Computed values

[r²SCAN] LaAgOSe (P4/nmm): formation energy = -2.22 eV per atom